Calculated properties

When La2NS in R-3m is calculated with r²SCAN, the volume per atom is 21.9 A^3/atom.

When Ir2W7Er in P4/mmm is calculated with r²SCAN, the volume per atom is 16.6 A^3/atom.